Calculated properties

Measurements on AlP (F-43m) find a zone-centre TO phonon of 54.6 meV (300 K). DFT-PBE gives zinc-blende aluminum phosphide in #216 (remark: without LO-TO splitting) a highest optical phonon frequency at Γ of 427 cm⁻¹.
As measured, unstrained MgSiO3 (enstatite, Pbca) has a band gap of 8.8 eV (300 K, normal-incidence specular reflectance). DFT-PBE gives LiNbO3-type magnesium metasilicate (under uniaxial strain of +3% in the [0001] direction) a theoretical band gap of 4.59 eV.
In the lab, unstrained GaN (hexagonal, P63mc) shows a band gap of 3.5 eV (0 K). HSE06@PBE gives α-gallium nitride (+3% biaxial strain parallel to (0001), zero out-of-plane strain) a theoretical minimum direct energy gap of 2.688 eV.
revTPSS predicts that orthorhombic PtSi in Pnma has a DOS within ~0.2 eV of EF of 0.222 states/eV per atom.